## low-density a-InGaZnO₄ model with ρ = 4.75 g·cm⁻³, O atom (neighbours In at 2.07 Å (which has 5 O), In at 2.18 Å (4 O), In at 2.25 Å (5 O), In at 2.44 Å (6 O); 3.7 Å from the defect) at interstitial H (charge -1; as H on metal; nearest metals In at 1.7 Å, Zn at 3.2 Å, Ga at 3.4 Å, Ga at 3.7 Å and Zn at 3.8 Å)
HSE06 ΔSCF on r2SCAN geometries results
remark: not checked against measurements; a learned potential made the glass; usually not the lowest form at this charge; without the cell's charged background, about 0.2 eV higher per unit of positive charge
O 1s core-level shift (CLS) from the mean O binding energy in the pristine film: -0.54 eV